First-principles data

| formula | system | functional | remark | nuclear quadrupole coupling constant C_Q of ⁶⁷Zn [MHz] |
|---|---|---|---|---|
| InGaZnO₄ (amorphous, low density, 5.24 g/cm³) | Zn atom (bonded to 4 O at 1.90 to 2.07 Å), melt-quench model no. 4, without defects | HSE06 on r²SCAN geometries | such values missed their lab check; a learned potential made the glass | 16.6 |